Ir [No. 225], freestanding 0.27 nm thick membrane with (110) surface orientation, made, thickness 2 ML, temperature 300 K, current direction [001] | PBEsol + non-self-consistent spin-orbit coupling on rescaled r²SCAN geometries (remark: not checked against measurements) | ballistic conductance per unit width at E − E_F = -0.2 eV 3.10 G₀/nm | ballistic conductance per unit width at E − E_F = -0.1 eV 3.48 G₀/nm | ballistic conductance per unit width at E − E_F = +0.1 eV 4.44 G₀/nm | ballistic conductance per unit width at E − E_F = +0.2 eV 4.90 G₀/nm
Rh [Fm-3m], free-standing 1.1 nm thick (111) film, 5 atomic layers, 300 K, current along [10-1] | r2SCAN (remark: not checked against measurements; magnetic here, unlike the bulk, perhaps spuriously; functionals differ widely on its moments) | ballistic conductance per unit width at E − E_F = -0.2 eV 26.1 G₀/nm | ballistic conductance per unit width at E − E_F = -0.1 eV 25.2 G₀/nm | ballistic conductance per unit width at E − E_F = +0.1 eV 25.7 G₀/nm | ballistic conductance per unit width at E − E_F = +0.2 eV 24.7 G₀/nm
NiAl [No. 221], freestanding 1.29 nm thick membrane with (100) surface orientation, made, thickness 9 atomic layers, two Al-terminated surfaces, T = 300 K, I ∥ [010] | PBEsol on rescaled r²SCAN geometries (remark: not checked against measurements) | ballistic conductance per unit width at E − E_F = -0.2 eV 17.2 G₀/nm | ballistic conductance per unit width at E − E_F = -0.1 eV 16.0 G₀/nm | ballistic conductance per unit width at E − E_F = +0.1 eV 16.9 G₀/nm | ballistic conductance per unit width at E − E_F = +0.2 eV 17.5 G₀/nm